Crystal, System, Method, Remark, N↑ − N↓ at 0.45 Å separation, N↑ − N↓ at 0.8 Å separation, N↑ − N↓ at 0.9 Å separation, N↑ − N↓ at 1 Å separation, N↑ − N↓ at 1.1 Å separation, N↑ − N↓ at 1.2 Å separation
isolated neutral Re–Os atom pair, "spin treatment: unrestricted, state: lowest found", scalar-relativistic Hartree-Fock, unlike r2SCAN's, 1, 5, 5, 5, 5, 5